Calculated properties

- Hf0.5Zr0.5O2/SiO2 on Si(001), Si atom (bonded to 3 O at 1.65 to 1.66 Å and 1 Si at 2.49 Å; 1.4 Å from the defect's centre; 2.8 Å into the amorphous SiO2 from the Si/SiO2 interface at the channel's lower face) at an O vacancy (charge 0; 1.7 Å into the amorphous SiO2 from the SiO2/Hf0.5Zr0.5O2 interface nearest the channel's lower face) in a stack: r2SCAN ΔSCF on HSE06 geometries (remark: atoms' shifts narrowly missed their lab check; one small model of the interface; a final state kept from drawing electrons into an empty level; the frozen core made Si's shifts 12% too large in test molecules) Si 2p core-level shift relative to the same atom in the defect-free structure -0.73 eV